{"formula": "adsorbed Ru(PF₃)₄ on Ru(0001)", "xc": "rev-vdW-DF2", "remark": "some starts fell apart, so it may be short-lived", "total net Bader charge summed over the adsorbate atoms [e]": -0.55, "Δφ on adsorption at 1.59 nm² per adsorbate [eV]": 0.16, "highest unscaled harmonic adsorbate frequency ω_max [cm-1]": 864}
{"formula": "SiI₂OCH₃ adsorbate on TaSi₂(101̄2), Si-terminated", "xc": "rev-vdW-DF2", "total net Bader charge summed over the adsorbate atoms [e]": -0.64, "Δφ on adsorption at 1.53 nm² per adsorbate [eV]": -0.42, "highest unscaled harmonic adsorbate frequency ω_max [cm-1]": 3057}
{"formula": "CH3CH2CH2CH2 adsorbed on Co/Si-terminated CoSi2(110)", "xc": "rev-vdW-DF2", "total net Bader charge summed over the adsorbate atoms [e]": -0.57, "Δφ on adsorption at 1.21 nm² per adsorbate [eV]": -0.49, "highest unscaled harmonic adsorbate frequency ω_max [cm-1]": 3011}
{"formula": "Mo(321) with adsorbed cyclo-C(CH₂CH₃)(O)CHCHCHCHCH", "xc": "rev-vdW-DF2", "total net Bader charge summed over the adsorbate atoms [e]": -1.55, "Δφ on adsorption at 1.11 nm² per adsorbate [eV]": -0.57, "highest unscaled harmonic adsorbate frequency ω_max [cm-1]": 3044}
{"formula": "BMe3 adsorbed on bare anatase TiO2(101)", "case": "non-dissociative adsorption, θ = 0.86 nm⁻²", "xc": "r2SCAN+rVV10", "q_ads (Bader, net) [e]": 0.02, "ΔE_vac on adsorption [eV]": -0.26}
{"formula": "adsorbed HF on bare Ir(111)", "case": "non-dissociative adsorption, θ = 0.98 nm⁻²", "xc": "r2SCAN+rVV10", "q_ads (Bader, net) [e]": -0.03, "adsorbate-induced work function change [eV]": 0.07}
{"formula": "SiCl₂OH adsorbate on Mo₃Si(110), Si-terminated", "xc": "rev-vdW-DF2", "total net Bader charge summed over the adsorbate atoms [e]": -0.44, "Δφ on adsorption at 1.35 nm² per adsorbate [eV]": 0.13, "highest unscaled harmonic adsorbate frequency ω_max [cm-1]": 3697}
{"formula": "HF on the (0001) face of low-quartz SiO₂ bearing 9.7 geminal silanol groups per nm²", "case": "non-dissociative adsorption, θ = 0.70 nm⁻²", "xc": "r2SCAN+rVV10", "q_ads (Bader, net) [e]": -0.03, "ΔE_vac on adsorption [eV]": 0.20}
{"formula": "BuNH2 adsorbed on bare Co(0001)", "case": "non-dissociative adsorption, θ = 1.19 nm⁻²", "xc": "r2SCAN+rVV10", "q_ads (Bader, net) [e]": 0.04, "adsorbate-induced work function change [eV]": -1.37, "absolute Hirshfeld spin moment of the adsorbate [Bohr magnetons]": 0.07}
{"formula": "MoCp(NH) adsorbed on Mo/N-terminated β-Mo2N(001)", "xc": "rev-vdW-DF2", "total net Bader charge summed over the adsorbate atoms [e]": -0.37, "Δφ on adsorption at 1.08 nm² per adsorbate [eV]": -0.52, "highest unscaled harmonic adsorbate frequency ω_max [cm-1]": 3386}
{"formula": "Si-terminated C49-TiSi₂(021) slab (cell edges a < c < b) with adsorbed Ti(CH₂)", "xc": "rev-vdW-DF2", "total net Bader charge summed over the adsorbate atoms [e]": -0.15, "Δφ on adsorption at 1.36 nm² per adsorbate [eV]": -0.58, "highest unscaled harmonic adsorbate frequency ω_max [cm-1]": 2866}
{"formula": "CH adsorbed on Pt(111)", "xc": "rev-vdW-DF2", "total net Bader charge summed over the adsorbate atoms [e]": -0.13, "Δφ on adsorption at 1.29 nm² per adsorbate [eV]": -0.22, "highest unscaled harmonic adsorbate frequency ω_max [cm-1]": 2986}